- rearranged form of amorphous Si3N4 with F and NH, after replacing 5.2 N per nm² by 3 F each, removal of one surface atom as SiF4(g), 1.16 nm² cell: RPBE//r2SCAN+rVV10 (remark: not checked against measurements; a rebuilt layer, which a real surface needn't reach; an upper bound; one patch of a glass that a learned potential made) ΔE_rem (minimum over sites found, any ligands supplied by the surface) -1.14 eV
- bare buckled-dimer Si(100), p(2×2) cell, following fluorine adsorption to 10.2 × 10¹⁴ cm⁻², removal of one surface atom as SiF4(g), 1.18 nm² cell: rev-vdW-DF2//r2SCAN+rVV10 (remark: not checked against measurements; a rebuilt layer, which a real surface needn't reach; an upper bound) ΔE_rem (minimum over sites found, any ligands supplied by the surface) 2.65 eV
- previously adsorbate-free (111) face of bixbyite-structure In2O3 carrying 13.5 hydrogen adatoms per square nanometer, removal of one surface atom as H2O(g), 1.78 nm² cell: r2SCAN+rVV10 (remark: not checked against measurements; a rebuilt layer, which a real surface needn't reach; an upper bound; electrons probably enter the slab's conduction band, so it's sensitive to the cell and method) ΔE_rem (minimum over sites found, any ligands supplied by the surface) 1.45 eV
- H-covered Cu(110) at a coverage of 2.8 H atoms/nm², starting from the clean surface, removal of one surface atom as CuH(g), 0.72 nm² cell: r2SCAN+rVV10 (remark: not checked against measurements; an upper bound) ΔE_rem (minimum over sites found, any ligands supplied by the surface) 4.10 eV